r²SCAN-D4//ωB97X-D3(BJ) run on gas-phase ligand exchange SiH3N(CH3)2 + Zn(C2H5)2 → SiH3CH2CH3 + Zn(N(CH3)2)(C2H5) (remark: not checked against measurements) finished: enthalpy change from reactants to products at 298 K = 6.6 kJ/mol
CCSD(T)//PBE0-D3(BJ) run on gas-phase reaction SnMe3(vinyl) → SnHMe3 + C2H2 (remark: not checked against measurements) finished: reaction enthalpy change, ΔH_rxn (298 K) = 155.4 kJ/mol
PBE0-D3(BJ)//ωB97X-D3(BJ) run on gas-phase ligand exchange Pt(MeCp)(CH3)3 + Zn(C2H5)2 → Pt(C2H5)(MeCp)(CH3)2 + Zn(C2H5)(CH3) (remark: not checked against measurements) finished: enthalpy change from reactants to products at 298 K = -20.9 kJ/mol
PW6B95-D3(BJ)//ωB97X-D3(BJ) run on the gas-phase reaction CH3CH2SH + Si(OH)(OSiH3)3 → H2O + Si(OSiH3)3(SCH2CH3), second reactant: a molecular model of a lone silanol; surface modeled: silica (remark: not checked against measurements) finished: enthalpy change from reactants to products at 298 K = 48.8 kJ/mol
ωB97M-V//ωB97X-D3(BJ) run on gas-phase reaction SiCl3(CH2CH2CH3) + Si(OH)(NH2)3 → Si(NH2)3(OSiCl2(CH2CH2CH3)) + HCl, second reactant: a molecular model of a silanol on nitride; surface modeled: silicon nitride (remark: not checked against measurements) finished: enthalpy change from reactants to products at 298 K = -43.4 kJ/mol, molar Gibbs energy change on reaction at 100 °C and a pressure of 1 bar = -28.0 kJ/mol, molar Gibbs energy change on reaction at 200 °C and a pressure of 1 bar = -22.9 kJ/mol, molar Gibbs energy change on reaction at 300 °C and a pressure of 1 bar = -17.6 kJ/mol, molar Gibbs energy change on reaction at 400 °C and a pressure of 1 bar = -12.2 kJ/mol
PW6B95-D3(BJ)//ωB97X-D3(BJ) run on the gas-phase addition MoOCl4 + N2H4 → Mo(NH2NH)(OH)Cl4 (remark: not checked against measurements) finished: enthalpy change from reactants to products at 298 K = -27.0 kJ/mol
r²SCAN-D4//ωB97X-D3(BJ) run on vapor-phase conversion of MoCl₅ and Si₂H₆ into MoHCl₄ and SiH₃SiH₂Cl by exchange of ligands (remark: not checked against measurements) finished: enthalpy change from reactants to products at 298 K = -15.3 kJ/mol
ωB97M(2)//PBE0-D3(BJ) run on the gas-phase reaction CH3C(CH2)NC(CH3)NCCH2 → CH3C(CH2)NCCH3 + CH2CN (remark: not checked against measurements) finished: molar enthalpy of reaction at 298 K = 236.2 kJ/mol
r²SCAN-D4//ωB97X-D3(BJ) run on the gas-phase oxidative addition Pt(acac)2 + Si2H6 → Pt(SiH3)2(acac)2, acac: acetylacetonate (remark: the same calculation in ωB97M-V missed its lab check on transition metals' reaction enthalpies) finished: enthalpy change from reactants to products at 298 K = -102.7 kJ/mol
ωB97M(2)//PBE0-D3(BJ) run on gas-phase reaction Ir(MeCp)(cod) → Ir(cod) + MeCp, cod: 1,5-cyclooctadiene (remark: not checked against measurements; far from the other functionals) finished: molar enthalpy of reaction at 298 K = 512.2 kJ/mol
r²SCAN-D4//ωB97X-D3(BJ) run on the gas-phase protolysis Ir(CH2CHCH2)(CO)3 + HI → IrI(CO)3 + CH3CHCH2 (remark: the same calculation in ωB97M-V missed its lab check on transition metals' reaction enthalpies) finished: enthalpy change from reactants to products at 298 K = -85.2 kJ/mol
rev-vdW-DF2//PBE0-D3(BJ) run on gas-phase reaction Al(CH3O)Cl2 → Al(HCHO)Cl2 + H (remark: not checked against measurements) finished: molar enthalpy of reaction at 298 K = 393.8 kJ/mol